compound	space group	functional	result
hexagonal TbCo₆Ge₆	P6/mmm	r2SCAN	total mag. moment w/o 4f contribution 0.00 μB per formula unit
Tb2Mn3Si5	P4/mnc	r2SCAN	total mag. moment w/o 4f contribution 1.77 μB per formula unit; magnetisation excluding the 4f contribution 0.13 T; percent spin polarization at the Fermi level excluding 4f moments 11